First-principles data

Cu1 Ge1 Lu1 (Pnma) by DFT-PBEsol → net magnetization 0.0 μB per atom
P2 Pd1 (Pa-3) by DFT-r2SCAN → net magnetization 0.0 μB per atom